DFT results

bare GaAs(110), surface Ga atom (bonded to 3 As, and to O of the adsorbate; 0.5 Å below the adsorbate-free surface's top heavy atom) beside reacted H2O2 (split into H2O (on Ga) and O (on As and Ga)), coverage 0.74 per nm² | r²SCAN ΔSCF on r²SCAN+rVV10 geometries (remark: its lab check passed, but had no case like this; other products may be lower) | Ga 2p3/2 binding energy shift relative to the substrate peak 0.10 eV | initial-state contribution to the Ga 2p3/2 core-level shift relative to the substrate peak -0.24 eV | Ga 2p3/2 XPS shift due to final-state effects, measured from the substrate's own peak 0.34 eV
clean GaN(10$\bar{1}$0) slab, surface Ga atom (bonded to 4 N, and to Al of the adsorbate; 1.1 Å below the adsorbate-free surface's top heavy atom) beside reacted AlMe2(OiPr) (split into C4H10AlO (on Ga and N) and CH3 (on Ga)), coverage 1.01 per nm² | HSE06 ΔSCF on r²SCAN+rVV10 geometries (remark: its lab check passed, but had no case like this; other products may be lower) | Ga 2p3/2 binding energy shift relative to the substrate peak 0.20 eV
(100)-oriented Si$_{0.5}$Ge$_{0.5}$ with a bare surface (tilted dimers, p(2×2) superstructure), Ga atom (in C2H6Ga; bonded to 2 C, and to Ge of the surface) of reacted GaMe3 (split into C2H6Ga (on Ge) and CH3 (on Si)), coverage 0.82 per nm² | r²SCAN ΔSCF on r²SCAN+rVV10 geometries (remark: not checked against measurements; one random arrangement of the alloy; other products may be lower) | chemical shift of the Ga 2p3/2 binding energy referenced to Ga bonded to 3 C in trimethylgallium (TMG) vapor -1.11 eV | initial-state part of the Ga 2p3/2 shift relative to Ga bonded to 3 C in gaseous GaMe3 1.28 eV | final-state part of the Ga 2p3/2 CLS vs. Ga bonded to 3 C in gas-phase trimethylgallium -2.39 eV
(010) β-Ga$_{2}$O$_{3}$ hydroxylated to 5.8 bridging and 5.8 terminal OH/nm², Ga atom (in C2H5Ga; bonded to C, and to 4 O of the surface) of the adsorbed product of the step O-H* + O-GaEt2* → (O)2GaEt* + C2H6 (earlier: GaEt3 binds at O-H and loses Et as C2H6), coverage 0.73 per nm² | r²SCAN ΔSCF on r²SCAN+rVV10 geometries (remark: its lab check passed, but had no case like this; the product may have lower forms) | Ga 2p3/2 binding energy shift relative to the substrate peak -0.42 eV | initial-state contribution to the Ga 2p3/2 core-level shift relative to the substrate peak -0.44 eV | Ga 2p3/2 XPS shift due to final-state effects, measured from the substrate's own peak 0.02 eV
a-InGaZnO$_{4}$ (6.9 OH/nm²), Ga atom (in C2H6GaO; bonded to O and C, and to 2 O of the surface) of the adsorbed product of the step O-GaEt2* + H2O → O-GaEt(OH)* + C2H6 (earlier: GaEt3 binds at O-H and loses Et as C2H6), coverage 0.86 per nm² | HSE06 ΔSCF on r²SCAN+rVV10 geometries (remark: not checked against measurements; one small patch, and a learned potential made the glass; the surface is metastable, as it has a lower form; the product may have lower forms) | gallium 2p3/2 core-level binding-energy shift relative to gas-phase TEG Ga bonded to 3 C -0.66 eV
adsorbate-free Pt(111), Ga atom (in CH3Ga; bonded to C, and to 3 Pt of the surface) of reacted GaMe3 (split into CH3Ga (on Pt) and 2 × CH3 (on Pt)), coverage 0.94 per nm² | r²SCAN ΔSCF on r²SCAN+rVV10 geometries (remark: not checked against measurements; other products may be lower) | work-function-corrected Ga 2p3/2 core-level shift relative to Ga bonded to 3 C in gaseous GaMe3 (adsorbate-free surface Φ added) -1.11 eV | initial-state part of the Ga 2p3/2 shift (relative to Ga bonded to 3 C in gaseous GaMe3, after adding the adsorbate-free surface's work function) 1.98 eV | final-state (screening) part of the Ga 2p3/2 shift (relative to Ga bonded to 3 C in gaseous GaMe3, after adding the adsorbate-free surface's work function) -3.09 eV
pristine β-Si$_{3}$N$_{4}$(10$\bar{1}$0), Ga atom (in a molecule with no bond to the surface; bonded to 2 C) of intact adsorbed GaMe3, coverage 0.76 per nm² | r²SCAN ΔSCF on r²SCAN+rVV10 geometries (remark: not checked against measurements; partly dissociated, with a bond stretched by over 18%; at best metastable, as a reacted form is lower; less sure, as electrons probably drifted into a level that the hole pulls down; a charge-transfer final state, so the main line may lie higher) | chemical shift of the Ga 2p3/2 binding energy referenced to Ga bonded to 3 C in trimethylgallium (TMG) vapor 2.38 eV | final-state part of the Ga 2p3/2 CLS vs. Ga bonded to 3 C in gas-phase trimethylgallium -1.76 eV